{"formula": "AlSiO3(OH) phase Egg(10-1) surface", "xc": "r2SCAN+rVV10", "surface energy γ [J/m^2]": 1.25}
{"formula": "tantalum monoxide", "sg": "Pm-3m, cubic", "xc": "r2SCAN, harmonic", "r2SCAN-calculated lowest optical vibrational frequency at Γ (minus sign for imaginary modes) [cm^-1]": 93, "max. phonon frequency at q = 0 (r2SCAN, without NAC) [cm^-1]": 519, "lowest r2SCAN vibrational frequency among modes that double the unit cell (negative for an imaginary mode) [cm^-1]": 88, "largest imaginary phonon frequency (r2SCAN, given as negative, 0 if none) [cm^-1]": 0, "highest lattice vibrational frequency from the r2SCAN meta-GGA [cm^-1]": 643, "average phonon frequency ⟨ω⟩ calculated with r2SCAN [cm^-1]": 307}
{"formula": "MgZr2Ag", "sg": "P4/mmm", "xc": "r2SCAN", "bulk modulus B0 [GPa]": 81}
{"formula": "Ba5Bi2Te2S6", "sg": "P-3m1, trigonal", "xc": "HSE06", "calculated minimum direct band gap [eV]": 1.11}
{"formula": "SrRuO4(112) surface", "sg": "I4_1/a, tetragonal", "xc": "r2SCAN", "surface energy γ [J/m^2]": 0.55}
{"formula": "MgBe2Se3(101) surface", "sg": "Cc, monoclinic", "xc": "r2SCAN+rVV10", "surface energy γ [J/m^2]": 0.61}
{"formula": "schreibersite (triiron phosphide)", "xc": "r2SCAN", "E_f [eV/atom]": -0.26, "lab value": "formation enthalpy -163 kJ/mol (298 K)"}
{"formula": "Ca2PN3", "sg": "Cmce", "xc": "r2SCAN", "mass density [g/cc]": 3.38, "energy above the convex hull of competing phases [meV per atom]": -228, "E_coh [eV/atom]": 4.98}
{"formula": "BiInO4", "sg": "Cmmm, orthorhombic", "xc": "the RPA on formation and cohesion (on r2SCAN's orbitals)", "remark": "from fcc In", "RPA formation energy [eV/atom]": -1.29}
{"formula": "Cs3CoF5", "sg": "I4/mcm, tetragonal", "xc": "HSE06", "E_f [eV/atom]": -2.69}
{"formula": "Li3MoO4", "sg": "Pmmn, orthorhombic", "xc": "HSE06", "calculated band-gap energy [eV]": 0.00}
{"formula": "AcTaO4", "sg": "I4_1/a, tetragonal", "xc": "r2SCAN", "mean atomic volume [Å³/atom]": 15.3}